Computed values

crystal	symmetry	theory	result
CuNbO3F	P-1	r2SCAN+U	B_0 110 GPa
GaAlN2	#156	DFT-r2SCAN	lattice thermal conductivity along the c axis at 300 K (BTE, r2SCAN) 132.65 W/(m K)
cubic double perovskite strontium aluminum tantalate	-	DFT-HSE06	lattice contribution to the thermal conductivity at 300 K, maximum over all directions (Boltzmann transport, HSE06) 8.66 W/(m K)
Sn5Te6	#12	the bands' velocities (r2SCAN, with PBEsol's spin-orbit correction)	ħω_p (r²SCAN) 2.42 eV